DFT results

HISS predicts that ordered Ge0.5Si2.5C (Pmm2, no. 25) (ε_[100] = +2.4%, uniaxial) (remark: without LO-TO splitting) has a maximum zone-center phonon frequency (no LO-TO splitting) of 713 cm⁻¹.

PET-MAD-S 1.6 (machine-learned potential) gives ordered LaTe0.5S0.5 (P6_3/mmc, no. 194) a lowest optical phonon frequency at Γ (imaginary shown as negative) of 54.40 cm⁻¹.